## α-quartz silicon dioxide, As_Si-V_O complex, charge 0, spin 1/2, about C1 symmetry, nucleus: O with 1 Si at 1.60 Å and 1 As at 1.78 Å, 4.56 Å from the atom with the most spin
r²SCAN on HSE06 geometries results
remark: in a test radical the isotropic part was over 25% off the all-electron value
¹⁷O hyperfine coupling (Axx + Ayy + Azz)/3: -102 MHz
axial component of the ¹⁷O hyperfine tensor, (A∥ − A_iso)/2: -12.6 MHz

## monoclinic hafnia, C_O-F_i complex, charge 0, spin 1/2, on the O site with 3 Hf at a mean 2.08 Å, about C1 symmetry, nucleus: O with 1 C at 1.44 Å and 3 Hf at 2.11 to 2.21 Å, 1.44 Å from the atom with the most spin
hybrid DFT (HSE06) results
remark: a lower, rearranged state exists
¹⁷O hyperfine coupling (Axx + Ayy + Azz)/3: -15.4 MHz
axial component of the ¹⁷O hyperfine tensor, (A∥ − A_iso)/2: -18.0 MHz
¹⁷O quadrupole coupling constant: -6.43 MHz
nuclear quadrupole coupling asymmetry η: 0.21
net unpaired spin inside the atomic Voronoi polyhedron: 0.105 electrons
integrated s spin density inside the atomic PAW sphere: 0.002 electrons